DFT results

According to DFT-PBEsol, Sc3VRu4 (R-3m) (+1.5% biaxial strain in the (0001) plane, other dimensions held) has a density of states within about 0.2 eV of the Fermi level of 0.603 states/eV per atom, an energy relative to the unstrained cell of 7.998 meV/atom and a mean in-plane stress, positive in tension of 5.690 GPa.